copper (Cu) (space group Fm-3m, #225), Zn-H pair (Zn on Cu's site and interstitial H), 108-site supercell, pair separation 3.99 Å, 1 common host neighbor, H coordinated by 6 Cu by r²SCAN -> nearest H–Cu separation 1.82 Å